Simulation summary

an isolated pair of neutral Al and Ta atoms (lowest electronic state found, head-on collision, by centre-of-mass energy) was studied in scalar-relativistic r2SCAN (remark: not checked against measurements), where its distance of closest approach (at 300 eV) equals 0.777 Å, its distance of closest approach (at 1000 eV) equals 0.550 Å and its distance of closest approach (at 3000 eV) equals 0.3816 Å.

Within r2SCAN ΔSCF on r2SCAN+rVV10 geometries, a C atom (bonded to 2 H, C and Al; one of 3 alike) of intact adsorbed AlEt3 on α-quartz SiO<sub>2</sub>(0001) with a geminal silanol surface concentration of 9.7 × 10¹⁴ cm⁻² (at a coverage of 0.70/nm²) (remark: not checked against measurements) is found to have a core-level C 1s binding-energy shift (relative to C bonded to 2 H, C and Al in gaseous AlEt3) of -0.99 eV, an initial-state part of the C 1s shift (relative to C bonded to 2 H, C and Al in gaseous AlEt3) of -0.25 eV and a final-state (screening) part of the C 1s shift (relative to C bonded to 2 H, C and Al in gaseous AlEt3) of -0.74 eV.

Within LAK on r2SCAN geometries, an O atom (bonded to 2 In and 1 Ga at 1.88 to 2.10 Å) in a-InGaZnO (In:Ga:Zn = 1:1:2) (quenched sample no. 6, free of defects) (remark: such values missed their lab check; a learned potential made the glass) is found to have a quadrupole coupling C_Q of ¹⁷O of 4.74 MHz.

Within ωB97M-V/SMD//B3LYP-D4, the aqueous cleavage of the Si-O bond of Si(OH)3-OH by two HF (associative route in 1 M pre-associated etchant with 3 extra explicit solvent waters) (remark: this method missed its lab check) is found to have a Gibbs energy of the reactant complex relative to the separated reactants (25 °C) of 26.0 kJ/mol, a Gibbs energy of the first transition state relative to the separated reactants (Si-F forms and H transfer, 25 °C) of 55.6 kJ/mol, a Gibbs energy of the first intermediate relative to the separated reactants (adduct, 25 °C) of 34.0 kJ/mol, a Gibbs energy of the second transition state relative to the separated reactants (3 H transfers, 25 °C) of 38.1 kJ/mol, a Gibbs energy of the second intermediate relative to the separated reactants (adduct, 25 °C) of 19.8 kJ/mol and a Gibbs energy of the third transition state relative to the separated reactants (Si-O breaks, 25 °C) of 26.1 kJ/mol.

An In atom (bonded to 4 O; to 5 O without the defect; 3.04 Å from the defect) at an O vacancy (charge 0; the missing O was bonded to 4 In; nearest metals In at 2.0 Å, In at 2.0 Å, In at 2.5 Å, In at 3.0 Å and Zn at 3.4 Å) in a-InGaZnO (In:Ga:Zn = 10:1:1) was studied in r²SCAN (remark: not checked against measurements; a learned potential made the glass; it may ionize in a larger cell; with the core hole its sign may differ), where its initial-state In 1s binding-energy shift (relative to its element's mean in the defect-free film) equals 0.42 eV and its initial-state In 1s binding-energy shift (relative to the same atom without the defect) equals 0.06 eV.

A C atom (in C9H17N2Zr; bonded to H, 2 C and Zr; one of 5 alike) of reacted ZrCp(NMe2)3 (split into C9H17N2Zr (on O and Zn) and C2H6N (on Ga)) on bare amorphous InGaZnO<sub>4</sub> substrate (at a coverage of 0.86/nm²) was studied in r2SCAN on r2SCAN+rVV10 geometries (remark: one small patch, and a learned potential made the glass; other products may be lower), where its Bader charge of C (ground state) equals -0.14 e, its Bader charge of C (with the core hole, counting its charge) equals -1.27 e, its adsorbate's gain of Bader electrons with the core hole (which overstates the charge transfer) equals 0.22 and its range of the initial-state C 1s shifts over the like atoms (highest less lowest) equals 0.12 eV.

An interstitial gold atom (Au<sub>i</sub>) in ferroelectric orthorhombic zirconium dioxide was studied in r²SCAN (remark: the spin is unsure; a lower state may be missing; the guest may have taken a host atom's site), where its unpaired electrons (charge -1) equals 0.0.

the reaction Ti(CH3NCH2)(N(CH3)2)* → Ti(N(CH3)2)* + CH3NCH2* on N/Ti-terminated TiN(100) was studied in RPBE//rev-vdW-DF2 (remark: this method puts whole depositions too far uphill), where its reaction energy (each species adsorbed separately) equals 2.02 eV.

Within HSE06-D3(BJ)//r2SCAN+rVV10, a neutral Ga atom on In's site in clean InN(0001) surface with indium adatoms in a (2×2) arrangement (surface cell area 1.30 nm²) (remark: r2SCAN+rVV10 missed its lab check) is found to have a segregation energy from the fifth atomic layer to the top atomic layer (a site that bears an adatom) (negative if favourable) of 0.06 eV.

An O atom (bonded to 1 In and 2 Ga at 1.80 to 2.31 Å) in amorphous In-Ga oxide (In:Ga = 1:2) (defect-free, quenched sample 2) was studied in LAK on r2SCAN geometries (remark: such values missed their lab check; a learned potential made the glass; the sign means little, as η is near 1), where its quadrupole coupling C_Q of ¹⁷O equals 5.31 MHz.

Within r2SCAN on HSE06 geometries, Si on Ga's site next to a vacancy of Ga in wurtzite GaN (space group P63mc) (charge 0, spin 1, about C1 symmetry, nucleus: N with 3 Ga at 1.92 to 1.93 Å, with the most spin) (remark: the ground state is unsure; in a test radical the isotropic part was over 25% off the all-electron value) is found to have an isotropic ¹⁴N hyperfine coupling a of 29.6 MHz and an axial ¹⁴N hyperfine coupling b (A∥ = a + 2b) of 18.2 MHz.

Within HISS, a threefold-coordinated C atom (Si_3≡C•) near the interface of SiO<sub>2</sub> on polar 4H-SiC faces (0.8 Å into the 4H-SiC from interface 2, the C face, (000-1), of 4H-SiC against SiO2, total charge +1, reaction: among the atoms of C-H + H in a bond of the channel, a step that breaks C-H and Si-H and forms C-H and C-Si) (remark: one path at one site in one model; the products have a lower arrangement; the same calculation in HSE06 missed its lab check) is found to have an energy of the final state relative to the neutral dangling bond alone, H2 in the gas and a hole at the valence edge of 4H-SiC of -2.08 eV.

Within r²SCAN, hafnium diffusion by exchange with a vacancy in titanium disilicide (space group Fddd) (substitutional on the Ti site, paired with V_Ti, lattice parameters a < b < c) (remark: not checked against measurements) is found to have a solute-vacancy binding energy (positive if they attract) of 0.07 eV.

gaseous FeBr(CO)4⁻ (singlet, anion of: bromotetracarbonyliron) was studied in ωB97X-D3(BJ), where its Hirshfeld charge on the Fe atom equals -0.14 e, its Hirshfeld charge on the Br atom equals -0.35 e, its least positive Hirshfeld charge on one carbonyl ligand equals -0.13 e and its most positive Hirshfeld charge on one carbonyl ligand equals -0.11 e.

Within DD-r2SCAN, an osmium dopant on a silicon site (Os<sub>Si</sub>) in 4H-silicon carbide (space group P6<sub>3</sub>mc) (at the k site of Si, total magnetic moment 2 μ_B for q = +2 and 1 μ_B for q = +1) (remark: such values missed their lab check) is found to have an emission width at 0 K (electron capture at charge +2) of 0.35 eV.

The 15 O atoms (those within 4 Å of the defect) at an O vacancy holding one H (charge +1; as H on metal; the missing O was bonded to 4 In and 1 Zn; nearest metals Zn at 1.9 Å, In at 2.4 Å, In at 2.6 Å, In at 2.8 Å and In at 2.8 Å) in amorphous In-Zn-O with In:Zn = 5:1 was studied in r²SCAN (remark: not checked against measurements; a learned potential made the glass; without the cell's charged background, about 0.2 eV higher per unit of positive charge), where its mean initial-state O 1s binding-energy shift (relative to the same atoms without the defect) equals 0.19 eV.

The etch reaction AlF3(s) + HI(g) → AlF2I(g) + HF(g) of AlF<sub>3</sub> (bulk) (space group R-3c) was studied in r2SCAN+rVV10, where its overall reaction energy per atom removed equals 3.75 eV.

Within LAK on r2SCAN geometries, an In atom (bonded to 6 O at 2.07 to 2.55 Å) in a-InGaZnO (In:Ga:Zn = 4:1:1) (quenched sample no. 4, free of defects) (remark: such values missed their lab check, which had only other elements; a learned potential made the glass) is found to have a quadrupole coupling C_Q of ¹¹⁵In of -183 MHz.

Within rev-vdW-DF2, the reaction 1/2 [RuCl2(CO)3]2(g) → Ru(s) + Cl2(g) + 3 CO(g) (remark: this method missed its lab check, putting depositions too far uphill) is found to have an electronic reaction energy of 4.89 eV, a reaction free energy with each gas at 1 bar (200 °C) of 2.25 eV, a reaction free energy with each gas at 1 bar (300 °C) of 1.75 eV and a reaction free energy with each gas at 1 bar (400 °C) of 1.25 eV.

polar Pca2₁ HfO<sub>2</sub> containing Al on 6.25% of cation sites together with compensating O-site vacancies on 1.56% of O sites (on a (111) polar-phase template at 0% epitaxial strain, in its own energetically favored orientation, one Hf<sub>30</sub>Al<sub>2</sub>O<sub>63</sub> quasirandom configuration) was studied in r2SCAN+rVV10 (remark: not checked against measurements), where its energy relative to the polar Pca21 film equals 0.0 meV per formula unit.

gaseous CoClBr (name: bromochlorocobalt) was studied in ωB97X-D3(BJ), where its harmonic wavenumber (mode 1 of 4 in ascending order) equals 67 cm-1, its harmonic wavenumber (mode 2 of 4 in ascending order) equals 68 cm-1, its harmonic wavenumber (mode 3 of 4 in ascending order) equals 275 cm-1 and its harmonic wavenumber (mode 4 of 4 in ascending order) equals 477 cm-1.

Within HSE06 on r2SCAN+rVV10 geometries, a free-standing (100) slab of polar orthorhombic (Pca21) Hf<sub>0.5</sub>Zr<sub>0.5</sub>O<sub>2</sub> with 6 cation layers (polar along c, Hf and Zr ordered in alternate layers, after adsorption of 2 H<sub>2</sub>O on each face of the 26 Å² cell) (remark: the same calculation in r2SCAN+rVV10 missed its lab check) is found to have a surface energy (mean of both faces, relative to the crystal and free H2O at 0 K) of 0.02 J/m2 and an energy change from the bare film (per H2O taken up, negative if favorable) of -1.134 eV.

Within optB88-vdW//rev-vdW-DF2, the step MoF<sub>5</sub>* + Si* → MoF<sub>4</sub>* + SiF* on the Si-terminated (112) facet of the tetragonal phase of MoSi<sub>2</sub> (remark: the same calculation in rev-vdW-DF2 missed its lab check; further bonds break past the saddle) is found to have an activation barrier from the separately adsorbed reactants of 0.57 eV.

Within LDA, La-doped anatase TiO<sub>2</sub> with 2 La substituting for Ti and 1 oxygen vacancy per 16 formula units (lowest-energy configuration found, zero stress, space group Pm, axes of the ideal anatase cell with a ≤ b) (remark: the same calculation in PBEsol on the r2SCAN+rVV10 structure missed its lab check; the anatase cell is partly reconstructed; functionals give different space groups) is found to have an optical permittivity along a of 6.51, an optical permittivity along b of 6.11 and an optical permittivity along c of 5.83.

Within B2GP-PLYP-D3(BJ)//ωB97X-D3(BJ), dissociative electron attachment to gas-phase InF<sub>2</sub>I yielding F⁻ and InFI (remark: not checked against measurements) is found to have a thermochemical threshold energy at 0 K of 0.99 eV.

Within RPBE ΔSCF on r2SCAN+rVV10 geometries, an I atom (in HISi; bonded to Si, and to Ir of the surface) of reacted SiH2I2 (split into HISi (on Ir and O), OH (with O from the slab, with no bond to the surface) and I (on Ir)) on 0.25 ML O(fcc)/Ir(111)-(2×2) (at a coverage of 0.98/nm²) (remark: not checked against measurements; other products may be lower) is found to have a core-level I 3d5/2 binding-energy shift (relative to I bonded to Si in gaseous SiH2I2, after adding the adsorbate-free surface's work function) of -1.67 eV.

Within HSE06 on r2SCAN+rVV10 geometries, wurtzite Ga0.75Sc0.25N with B on 12.5% of the cation sites (stress-free, one quasi-random Ga30Sc12B6N48 cell, lowest unconstrained path found for polarization reversal in 48 formula units) (remark: not checked against measurements) is found to have a switching barrier of 58.2 meV per formula unit.

Within RPBE//rev-vdW-DF2, niobium disilicide(11-21) (space group P6<sub>4</sub>22) (outer planes as cut: NbSi/Si/Si/NbSi at depths of 0.0/0.1/1.5/1.6 Å) (remark: not checked against measurements) is found to have a work function of 4.10 eV. In the lab, NbSi2 (P6222) shows a work function of 4.2 eV.

the gas-phase abstraction Pt(MeCp)(CH3)3 + Cl → Pt(MeCp)(CH2)(CH3)2 + HCl was studied in PBE0-D3(BJ) on a saddle from the learned potential OrbMol-v2 (remark: not checked against measurements; DFT didn't confirm this saddle), where its transition-state electronic energy relative to the separated reactants (doublet path) equals -58.0 kJ/mol.

Within LDA, layered hexagonal (held flat) Al0.75Sc0.25N with In on 4.17% of the cation sites (stress-free, one quasi-random Al34Sc12In2N48 cell) (remark: not checked against measurements) is found to have a lattice constant a of 3.391 Å and a lattice constant c of 4.242 Å.

The reaction Ge-S + HF → Ge-F + H-S of one molecule with one Ge-S bond in amorphous GeS2 (at one 2.35 Å bond picked for a low transition state, with the attacked Ge bonded to 2 S, and the leaving S to 2 Ge at an angle of 83° to the bond) was studied in r2SCAN+rVV10 (remark: a learned potential made the glass; the attacked bond doesn't fully break), where its calculated gap of the cell at Γ (at the transition state) equals 2.00 eV and its calculated gap of the cell at Γ (in the product) equals 2.01 eV.

L12 zirconium trialuminide (space group Pm-3m) was studied in HSE06 (remark: not checked against measurements), where its product ρλ of resistivity and mean free path (constant mean free path) equals 9.81 ×10⁻¹⁶ Ω m².